First-principles data

Zr2NbSi2 in P4/mbm by DFT-r2SCAN -> absolute value of the nuclear quadrupole coupling constant of niobium 22.4 MHz, highest zero-field quadrupole resonance frequency of the Nb nuclei 3.73 MHz, Si-site V_zz 1.88 ×10²¹ V/m², η_Q(Si) 0.59
ZrTi2Co in Cmcm by DFT-r2SCAN -> reflection dip wavelength λ_dip 410 nm, reflectivity at the dip 53 %
C12H16CoN6O2S2 in P-1 by r²SCAN+rVV10 -> net magnetization 0.1 Bohr magnetons per atom
Cs2NbSCl5 in I4mm by DFT-HSE06 -> calculated E_g^dir 3.06 eV, calculated electronic band gap E_g with SOC included 2.98 eV
Rb2KPu3O12 in R-3m by DFT-HSE06 -> calculated energy band gap 2.5 eV
NbZn3Ga3 in R-3m by DFT-r2SCAN -> distance between the nearest niobium and gallium atoms 2.71 angstrom, distance between nearest zinc atoms 2.71 angstrom
Ba5NbN4F2 in Amm2 by DFT-r2SCAN -> stiffness matrix element C11 99.9 GPa, stiffness matrix element C12 48.7 GPa, stiffness matrix element C13 39.3 GPa, stiffness matrix element C22 77.3 GPa, stiffness matrix element C23 36.3 GPa, stiffness matrix element C33 117 GPa
vanadium monoxide (VO) in Pmmn by r²SCAN+U -> V-site V_zz 0.44 ×10²¹ V/m², η_Q(V) 0.71, absolute value of the nuclear quadrupole coupling constant of vanadium 0.558 MHz, highest zero-field quadrupole resonance frequency of the V nuclei 0.113 MHz, O-site V_zz -0.42 ×10²¹ V/m², η_Q(O) 0.74